Simulation summary

Q: What does r2SCAN give for intermetallic BaMn2Sn2 [I4/mmm]?
A: The net magnetic moment μ is 0.00 μB/atom.